When Mn on Zr's site in monoclinic ZrO2 (P21/c) (charge -2, spin 5/2, about C1 symmetry, nucleus: Mn with 7 O at 2.09 to 2.45 Å, part of the defect and with the most spin) is calculated with HSE06 hybrid DFT (remark: not checked against measurements), the ⁵⁵Mn NQCC (eQV_zz/h) is 17.4 MHz and the EFG asymmetry (V$_{xx}$ − V$_{yy}$)/V$_{zz}$ is 0.09.

When Mn at the Hf position in HfSiO$_{4}$ (I4$_{1}$/amd) (charge +2, spin 5/2, about Cs symmetry, nucleus: Mn with 6 O at 1.85 to 2.07 Å, part of the defect and with the most spin) is calculated with PBEsol on HSE06 geometries (remark: not checked against measurements), the ⁵⁵Mn NQCC (eQV_zz/h) is 24.4 MHz.

We ran PBEsol on HSE06 geometries on substitutional Mn in Ge (at the measured lattice, charge -1, spin 2, about Cs symmetry, nucleus: Mn with 4 Ge at 2.46 to 2.50 Å, part of the defect and with the most spin) (remark: not checked against measurements) and found that its ⁵⁵Mn NQCC (eQV_zz/h) is 37.7 MHz.